formula & symmetry & system & method & remark & result & expt. \\
\hline
GeS2 & #137 & - & HSE06@PBE & - & computed band gap 2.10 eV & GeS2 (amorphous): optical gap = 3.07 eV \\
BiLi3(10-10) surface & #194 & t_film = 8.3 Å & DFT (PBEsol) & - & electron affinity 3.59 eV & - \\
δ-HfN(001) surface & - & t_film = 9.1 Å & revPBE & doubtful: it includes the strain energy of another functional's geometry & surface energy 1.46 J/m² & - \\
FeB-type TiSi & Pnma & (100) surface, 13.1 Å film & DFT (PBEsol) & - & work function 3.00 eV & - \\
N2TiZr & #123 & hafnium at the zirconium position, 25% Hf substitution & WC & - & density of states within about 0.4 eV of the Fermi level 0.420 states/eV per atom & - \\
AsIn2PPt10 & #47 & - & PET-OMat-S (machine-learned potential) & - & shear modulus (Hill average) 57.02 GPa; Young's modulus (Hill average) 155.6 GPa; highest zone-centre vibration of the computed cell 305.3 cm⁻¹ & - \\
corundum-type In2O3(0001) surface & - & t_film = 9.7 Å & DFT (PBEsol) & - & electron affinity 5.12 eV & In2O3 (Ia-3): electron affinity = 4.5 eV \\
MoS5TeW2 & #8 & 2D form, 2 layers thick & DFT (PBE) & doubtful & electron effective mass 0.48 electron masses & - \\
Ta2O5 & Pmmn & (010) surface, 19.7 Å film & HSE06@PBE & - & ionization energy 6.85 eV & - \\
AlInSb2(11-20) surface & #156 & t_film = 8.9 Å & DFT (PBEsol) & - & ionization energy 4.92 eV & - \\
BrCl2PSc2 & #123 & - & DFT-LDA & doubtful: it includes the strain energy of another functional's geometry & energy of mixing from Sc2PBr3 and Sc2PCl3 in the P4/mmm structure 23.84 meV/atom & - \\
Hf2SSe2Te & #156 & - & PBE+D3(BJ) & - & shear modulus (Hill average) 24.83 GPa; Young's modulus (Hill average) 60.14 GPa; elastic constant C11 102.7 GPa; elastic constant C12 18.59 GPa; elastic constant C13 11.13 GPa; elastic constant C33 47.66 GPa & - \\
Hf3N5Zr2 & #12 & neutral native nitrogen interstitial, 30-atom host supercell, chemical potentials taken from the elemental phases & SevenNet-l3i5 (machine-learned potential) & - & formation energy 2.27 eV & - \\
InS & C2/m & sheet, 5 layers & DFT-LDA & - & hole mass (harmonic mean over directions) 0.789 m_e & - \\
Al3AsO12P2 & #5 & - & MACE-MPA-0+D3(BJ) (machine-learned potential) & - & bulk modulus 32 GPa & - \\
BN & - & 2D form & r2SCAN meta-GGA & - & electron affinity 0.79 eV & - \\
magnesioferrite (Fe2MgO4) & - & - & PBEsol+U & not the ground state & magnetic moment 1.43 μB per atom & saturation moment per atom = 0.157 μB (spinel, 0 K) \\
Al3As4Ga & #38 & neutral antisite aluminum on the gallium sublattice, 64-atom host supercell, chemical potentials taken from the elemental phases & r2SCAN meta-GGA & - & formation energy -0.37 eV & - \\
CGeSi6(11-20) surface & #156 & t_film = 3.7 Å & DFT (PBE) & - & mean distance to the nearest neighbour 2.129 Å; distance between the film's outermost nuclei 2.521 Å; shortest distance between two atoms 1.823 Å & - \\
Na2NbS6Ta & #146 & - & DFT (PBE) & - & formation energy -0.93 eV per atom & - \\
GeNi2Si & #26 & - & r2SCAN meta-GGA & - & density of states within about 0.4 eV of the Fermi level 0.290 states/eV per atom & - \\
anti-ThCr2Si2-type BiLa2O2 & - & neutral lanthanum vacancy, 25-atom host supercell, chemical potentials taken from the elemental phases & DFT (PBEsol) & - & formation energy 7.12 eV & - \\
PtSSi & #198 & - & r2SCAN+rVV10 & - & computed widest gap near the Fermi level 1.527 eV; computed gap between filled and empty levels 1.527 eV & - \\
GeMgN2 & #160 & neutral native nitrogen interstitial, 28 atoms per supercell & DFT (PBE) & - & net spin moment of the cell 1 μB; largest spin moment on one atom 0.429 μB & - \\